{"formula": "dissociation of adsorbed IrO2 into adsorbed IrO and O on Ir(100)", "xc": "harmonic transition-state theory on optB88-vdW//rev-vdW-DF2", "remark": "the same calculation in rev-vdW-DF2 missed its lab check on barriers", "log10(kf/s⁻¹) at 200 °C": 8.8, "log10(kf/s⁻¹) at 300 °C": 9.5, "log10(kf/s⁻¹) at 400 °C": 10.0, "log10 kb (s⁻¹ per site, unit coverages) at 300 °C": 2.8}